First-principles data

* tungsten hafnium sulfide W$_{2}$HfS$_{6}$ (P3m1): PBE+D3(BJ) E$_{f}$ -1.06 eV/atom